Compound, System, Method, Remark, Result
α-cristobalite SiO2(101) surface with 4.9 single silanol groups per nm², "band of the Si-I stretch of I bonded to Si (mixed with the skeletal bend at SiH2 bonded to I and O; one mode per cell) at the reacting site after the step O-H* + SiH2I2 → O-SiH2I* + HI, 1.6 nm² cell", PBEsol, the product may have lower forms, mean internuclear distance r of the bonds taking part in the stretch 2.470 Å
clean Si(001)-2×1, "band of the Si-Si stretch of SiH2 bonded to two Si (mixed with the motion of the slab's own bonds; the lower in wavenumber of 2 such; one mode per cell) at the reacting site after the step SiH2(g) → SiH2* (at the two atoms of one dimer (bare Si and bare Si)), 2.4 nm² cell", rev-vdW-DF2, the product may have lower forms, mean internuclear distance r of the bonds taking part in the stretch 2.337 Å
β-Si3N4(0001) with NH2 and NH coverages of 6.0 and 6.0 nm⁻², "band of the symmetric C-H stretch of CH3 bonded to Si (one mode per cell) at the reacting site after the step N-H* + SiMe2(NMe2)2 → N-SiMe(NMe2)2* + CH4, 1.5 nm² cell", rev-vdW-DF2, the product may have lower forms, mean internuclear distance r of the bonds taking part in the stretch 1.104 Å
bare AlN(10-10), "band of the Si-N stretch of N bonded to three Al and Si (mixed with the skeletal bend at Al bonded to four N; one mode per cell) at the reacting site after the step SiMe3(NMe2) → SiMe3* + NMe2*, 0.9 nm² cell", r2SCAN+rVV10, the product may have lower forms, mean internuclear distance r of the bonds taking part in the stretch 1.774 Å; Cartesian interatomic force constant along the bond 13.9 eV/Å²; relative weight of the specified vibration in the band 39 %